Computed values

| compound | symmetry | functional | remark | energy relative to the composition-weighted average of NaTaO3 and NaTaS3 in their Pm-3m forms [meV per atom] |
|---|---|---|---|---|
| Na1 O1 S2 Ta1 | P4/mmm | r2SCAN | doubtful: it includes the strain energy of another functional's geometry | -41.24 |